crystal  space group  case  functional  distance from vanadium to the furthest atom in its first coordination sphere [Å]  strain along the (001) plane normal [%]
TiVO4  Pc  +0.75% biaxial strain in the (001) plane  PBE  2.056  -0.520